{"compound": "a-InGaZnO4 obtained at a quenching rate of 270 K ps⁻¹", "system": "O atom (of a hydroxyl; neighbours Zn at 1.97 Å (which has 4 O), Zn at 2.06 Å (4 O), Ga at 2.10 Å (5 O); H at 0.984 Å; 0.98 Å from the defect) at interstitial H (charge +1; as a hydroxyl; nearest metals Zn at 2.3 Å, Zn at 2.5 Å, Ga at 2.7 Å, Ga at 3.0 Å and In at 3.0 Å), smeared by 1 eV, energy axis anchored to the peak position measured for ZnO", "method": "r2SCAN with half a core hole", "remark": "not checked against measurements; a learned potential made the glass", "peak cross-section of the O K-edge absorption (1st of 2 peaks) [Mb]": 1.08, "peak cross-section of the O K-edge absorption (2nd of 2 peaks) [Mb]": 1.27}
{"compound": "gallium zinc oxide (amorphous, 1 Ga per 2 Zn)", "system": "O atom (neighbours Ga at 1.88 Å (which has 4 O), Zn at 1.95 Å (4 O), Zn at 1.99 Å (4 O)), non-defective cell, melt-quench realization 2, spectrum broadened by 1 eV, photon energies calibrated using the experimental ZnO peak", "method": "LAK with a full core hole on r2SCAN geometries", "remark": "not checked against measurements; a learned potential made the glass", "peak cross-section of the O K-edge absorption (1st of 3 peaks) [Mb]": 0.98, "peak cross-section of the O K-edge absorption (2nd of 3 peaks) [Mb]": 0.88, "peak cross-section of the O K-edge absorption (3rd of 3 peaks) [Mb]": 0.40}
{"compound": "gallium zinc oxide (amorphous, 5 Ga per 1 Zn)", "system": "O atom (neighbours Ga at 1.91 Å (which has 4 O), Ga at 1.92 Å (4 O), Ga at 1.95 Å (5 O); 1.63 Å from the defect) at an O vacancy (charge +2; the missing O was bonded to 2 Ga and 1 Zn; nearest metals Ga at 1.8 Å, Zn at 2.4 Å, Ga at 2.5 Å, Ga at 3.2 Å and Ga at 3.5 Å), smeared by 1 eV, energy axis anchored to the peak position measured for ZnO", "method": "r2SCAN with half a core hole", "remark": "not checked against measurements; a learned potential made the glass", "peak cross-section of the O K-edge absorption (1st of 3 peaks) [Mb]": 1.31, "peak cross-section of the O K-edge absorption (2nd of 3 peaks) [Mb]": 0.99, "peak cross-section of the O K-edge absorption (3rd of 3 peaks) [Mb]": 0.84}
{"compound": "amorphous In-Ga oxide (In:Ga = 2:1)", "system": "O atom (neighbours Ga at 1.84 Å (which has 4 O), In at 2.14 Å (6 O), In at 2.15 Å (5 O)), defect-free, quenched sample 3, 1 eV broadening, energy scale calibrated to ZnO's measured peak", "method": "r2SCAN with half a core hole", "remark": "not checked against measurements; a learned potential made the glass", "peak cross-section of the O K-edge absorption (1st of 3 peaks) [Mb]": 1.21, "peak cross-section of the O K-edge absorption (2nd of 3 peaks) [Mb]": 1.20, "peak cross-section of the O K-edge absorption (3rd of 3 peaks) [Mb]": 0.73}